{"formula": "CuAu₂", "sg": "I4/mmm", "xc": "PBEsol", "lowest optical phonon at the zone centre (negative if imaginary) [cm⁻¹]": 76.84, "resistivity from phonons at 300 K (in the basal plane) [μΩ cm]": 2.976, "resistivity from phonons at 300 K (along c) [μΩ cm]": 3.141, "electron-phonon coupling constant λ": 0.186, "electrons' mean free path at 300 K [nm]": 29.27}
{"formula": "Pt₂ZrS₂Te₄", "sg": "P3m1", "case": "under biaxial strain of +2.25% in the (0001) plane", "xc": "r2SCAN+rVV10", "lattice constant a [Å]": 3.929, "lattice constant c [Å]": 16.58, "density [g/cm³]": 7.912, "mean distance to the nearest neighbour [Å]": 2.687, "shortest distance from Zr to its first shell of neighbours [Å]": 2.893, "longest distance from Zr to its first shell of neighbours [Å]": 2.898}
{"formula": "TiCoCu", "sg": "Cmcm", "xc": "HSE06", "formation energy [eV/atom]": -0.08}
{"formula": "NbCdBr4", "sg": "C2/m", "xc": "HISS+SOC", "density of states within about 0.2 eV of the Fermi level [states/eV per atom]": 0.117}
{"formula": "Mo₂W₂Ta", "sg": "I4/mmm", "xc": "BEEF-vdW", "density of states within about 0.2 eV of the Fermi level [states/eV per atom]": 0.378}
{"formula": "MgCaSe₂", "sg": "R3̄m", "xc": "MS2", "remark": "doubtful: it includes the strain energy of another functional's geometry", "formation energy [eV/atom]": -1.73}
{"formula": "BiLi₄K₂As", "sg": "Pmm2", "xc": "rVV10", "formation energy [eV/atom]": -0.56}
{"formula": "In2Al5As4Bi3", "sg": "R3m", "case": "on the lattice of In2Al5As4Sb3", "xc": "LDA", "density of states within about 0.4 eV of the Fermi level [states/eV per atom]": 0.081}
{"formula": "ordered KAgSe₀.₅Te₀.₅", "sg": "P6̄m2", "xc": "r2SCAN+D3(BJ)", "remark": "doubtful: it includes the strain energy of another functional's geometry", "formation energy [eV/atom]": -0.77}
{"formula": "silica", "sg": "Ibam", "lab value": "SiO2 (amorphous): electronic permittivity = 2.25, refractive index = 1.45 (infrared)", "xc": "r2SCAN", "lowest optical phonon at the zone centre (negative if imaginary) [cm⁻¹]": -45.40, "mean electronic relative permittivity": 2.343, "long-wavelength refractive index (mean over directions)": 1.531}
{"formula": "TaNbGe", "sg": "Fmmm", "xc": "mBEEF", "density of states within about 0.2 eV of the Fermi level [states/eV per atom]": 0.581}
{"formula": "hafnium tin carbide MAX phase", "sg": "P6₃/mmc", "xc": "PBEsol", "volume [Å³/atom]": 16.9}
{"formula": "Ga₄CdP₄Se", "sg": "R3m", "case": "applied [11̄00]–[112̄0] shear of +5.4%", "xc": "PBEsol", "lowest optical phonon at the zone centre (negative if imaginary) [cm⁻¹]": 34.76}
{"formula": "NiPd₂Sc₃", "sg": "P4/mmm", "case": "under uniaxial strain of -3% in the [110] direction", "xc": "MACE-MPA-0 (machine-learned potential)", "lowest optical phonon at the zone centre (negative if imaginary) [cm⁻¹]": 70.30}
{"formula": "manganese(II) oxide", "sg": "P6₃mc", "case": "same cell size and shape as CdO", "xc": "TASK", "magnetic moment [μB/atom]": 2.50}
{"formula": "ordered Ga₀.₄Al₀.₆N", "sg": "Imm2", "xc": "mBJ", "electron effective mass [m_e]": 0.30}